First-principles data

Compound & Space group & Case & Theory & Remark & E$_{vac}$ − E$_F$ [eV] & expt. \\
\hline
rock-salt ScS & Fm$\bar{3}$m, No. 225 & (110) slab, 3.6 Å film & optB86b-vdW & - & 3.27 & - \\
NiPd & Pmmn, No. 59 & (100) slab, 8.1 Å film & PBE & - & 4.63 & - \\
SnTi$_3$S$_8$ & P$\bar{3}$m1, No. 164 & two-dimensional crystal, 1 layer & optB88-vdW & - & 6.49 & - \\
Ni3Al4 & C2/m & (001) surface, 9.1 Å film & r2SCAN & - & 4.50 & - \\
NbAs$_2$ & I4/mmm, No. 139 & (110) slab, 9.6 Å film & r2SCAN & - & 4.27 & - \\
Zn$_2$Mg$_3$O$_5$ & - & film with its surfaces parallel to the (100) planes, about 13 Å thick ({211} on the underlying cubic axes), with Cd for the outermost Zn & r2SCAN & - & 5.28 & - \\
ZnCu & R$\bar{3}$m, No. 166 & (11$\bar{2}$0) slab, 5.2 Å film & LDA & - & 4.62 & - \\
Th2S3-type Ti$_2$O$_3$ & - & (100) slab, 7.8 Å film & PBEsol & - & 4.56 & Ti2O3 (R-3c): work function 3.9 eV (single crystal, (10-12) face, UHV cleaved) \\
PtFe$_3$ & - & film with its surfaces parallel to the (111) planes, about 9 Å thick & r2SCAN & - & 4.94 & - \\
NiFe$_3$ & - & film with its surfaces parallel to the (111) planes, about 8 Å thick, with Mo for the outermost Fe & PBE & - & 5.18 & - \\
NiCoSi$_2$ & Pmc2$_1$, No. 26 & (010) slab, 17.3 Å film & LDA & - & 4.12 & - \\
TiSi2-type TiGe$_2$ & - & (001) slab, 10.9 Å film & PBE & - & 4.04 & - \\
Zr5CN4 & I4/mmm & (110) surface, 9.2 Å film & LDA & - & 2.89 & - \\
Hf$_4$C$_3$N & R$\bar{3}$m, No. 166 & (11$\bar{2}$0) slab, 4.9 Å film & PBE & - & 3.51 & - \\
CoNiSi4 & I41/amd & (110) surface, 5.7 Å film & r2SCAN & - & 4.95 & - \\
VNbC & P3m1, No. 156 & (11$\bar{2}$0) slab, 6.1 Å film & LDA & - & 3.28 & - \\
Ag & - & (001) slab, 12.2 Å film & PBEsol & - & 4.37 & work function 4.64 eV (fcc, single crystal, (001) face) \\
WP & I4$_1$md, No. 109 & (110) slab, 4.5 Å film & PBEsol & - & 4.93 & - \\
AlB2-type Al$_2$Th & - & (11$\bar{2}$0) slab, 4.4 Å film & r2SCAN+rVV10 & - & 4.08 & - \\
PtCrTe$_2$ & P$\bar{3}$m1, No. 164 & (11$\bar{2}$0) slab, 8.4 Å film & HSEsol & doubtful: this k-mesh is coarse for a metal & 4.78 & - \\
alpha-MoSi2 & I4/mmm & (110) surface, 9.0 Å film & LDA & - & 4.45 & MoSi2 (I4/mmm): work function 4.73 eV \\
FeCl2 & R-3m & sheet, 4 layers & PBE & - & 5.11 & - \\
CuCa$_2$O$_3$ & Immm, No. 71 & (010) slab, 5.7 Å film & r2SCAN & - & 3.73 & - \\
CuClBr & Cm, No. 8 & two-dimensional crystal, 3 layers & PBE+D3(BJ) & doubtful & 6.51 & - \\